First-principles data

Ag$_2$Zn$_2$TeO$_6$ (space group C2/m), neutral vacancy on the O sublattice (V$_\text{O}$), O-rich by r2SCAN meta-GGA => energy of formation 2.22 eV
Zr$_{15}$N$_{16}$ (space group P-1), neutral vacancy on the N sublattice (V$_\text{N}$), N-rich by r2SCAN meta-GGA => energy of formation 3.61 eV
Zr2InN (space group P63/mmc), neutral N vacancy, N-rich by DFT (PBEsol) => energy of formation 4.78 eV
CaPtGe (space group Pnma), neutral vacancy on the Ca sublattice (V$_\text{Ca}$), Ca-rich by r2SCAN meta-GGA => energy of formation 3.22 eV